| Formula | Space group | Case | Theory | Remark | Result | experiment |
|---|---|---|---|---|---|---|
| (010) BaBiCuSe3 surface | P21/m | d_slab = 4.2 Å | DFT-PBEsol | - | calculated bandgap energy 1.3 eV | - |
| CaPt4Si2 | P42/mnm | neutral vacancy on the Pt sublattice, 28-atom supercell, referenced to the pure elements | AM05 | doubtful: it includes the strain energy of another functional's geometry | defect formation energy 2.0 eV | - |
| modified-fluorite ruthenium dioxide | - | Ga replacing Ru, on 1 of 8 sublattice sites | PBEsol+DMFT | - | highest long-lived on-site d-electron moment in the paramagnetic (PM) phase 1.304 Bohr magnetons; instantaneous d-shell moment (maximum over sites) 2.036 Bohr magnetons | - |
| (11-20) LaP2Pt2Sr surface | P-3m1 | d_slab = 8.3 Å | DFT-PBEsol | - | specific surface energy 1.3 J/m² | - |
| Y2PtAs2 | P63mc | - | PET-OMAD-S (machine-learned potential) | - | G_VRH 44.78 GPa; Young's modulus (Voigt–Reuss–Hill average) 116.0 GPa; C11 183.4 GPa; C12 101.9 GPa; C13 57.78 GPa; C33 104.2 GPa | - |
| ordered Ba1.5Sr0.5Si3 | Amm2 | - | DFT (r2SCAN) | - | mean atomic volume 27 Å³ per atom | - |
| KMnCl3 (potassium manganese chloride) | P4/mbm | - | r²SCAN+rVV10 | not the ground state | maximum local spin moment 4.548 Bohr magnetons | KMnCl3 (orthorhombic, Pnma): ordered moment = 3.78 μB (for Mn, 1.4 K) |
| Al9Ni2Sr | P6/mmm | neutral vacancy on the Al sublattice (2-fold site), 24-site supercell | AM05 | - | average DOS within approximately ±0.4 eV of the Fermi level 0.279 states/eV per atom | - |
| Al2GeNi5 | C2/m | Cu replacing Al, on 1 of 8 sublattice sites | hybrid DFT (HSE06) | - | ΔE_sub 1.0 eV | - |
| (11-20) MgPbSe3Sn surface | P3m1 | d_slab = 6.2 Å | DFT (r2SCAN) | - | specific surface energy 0.5 J/m² | - |
| CrB4 (chromium tetraboride) | Immm | N replacing B, on 1 of 24 sublattice sites | DFT (r2SCAN) | - | ΔE_sub 2.5 eV | - |
| Cu5Sc | F-43m | - | PET-MAD-S 1.6 (machine-learned potential) | - | mean atomic volume 13 Å³ per atom | - |